{"formula": "Hg4STeSe2", "sg": "#8", "xc": "r²SCAN0", "remark": "doubtful: it includes the strain energy of another functional's geometry", "energy relative to the composition-weighted average of Hg4SSe3 and Hg4STe3 in their Cm forms [meV/atom]": 9.098}